We ran vdW-DF-C09 on B2 InRh (remark: doubtful) and found that its Fermi-surface average of v$_{F}$ is 3.816 10⁵ m/s.